First-principles data

When the Si–Ca complex (Si_{Hf}–Ca_{Hf}) in monoclinic hafnium oxide in P21/c, no. 14 (charge -2, atom: Ca with 7 O at 2.18 to 2.42 Å, part of the defect) is calculated with PBEsol ΔSCF on r²SCAN geometries (remark: such values missed their lab check, which had only other elements), the core-level Ca 2p binding-energy shift (relative to Ca on Hf's site at charge -2) is 0.46 eV.